Computed values

formula; space group; case; theory; lattice constant a [Å]; lattice constant c [Å]; density [g/cm³]; mean distance to the nearest neighbour [Å]; shortest distance from Cu to its first shell of neighbours [Å]; longest distance from Cu to its first shell of neighbours [Å]; experimental value
delafossite CuGaO₂; R3̄m; +1.6% uniaxial strain along [0001]; r²SCAN; 2.953; 17.42; 6.259; 1.904; 1.875; 1.875; "unstrained CuGaO2 (R-3m): density 6.034 g/cm³ (X-ray); unstrained CuGaO2 (delafossite, R-3m): a = 2.977, c = 17.171 Å"